Formula, System, Theory, Remark, Energy relative to the polar form [meV per 8-atom cell]
single NbOCl₂ sheet adopting the NbOI₂ crystal structure, "at +1% biaxial strain, in a form with no polar shift, on the polar form's lattice", r2SCAN+rVV10, not checked against measurements, 86.27
an NbOI2-type monolayer of NbOBr2, "in a form with no polar shift, on the polar form's lattice", r2SCAN+rVV10, not checked against measurements, 29.09
an NbOI2-type monolayer of NbOI2, "at -2% strain along the metal-oxygen chain axis with the other axis held, in a form with no polar shift, on the polar form's lattice", PBEsol, not checked against measurements; it has no polar well, 0.0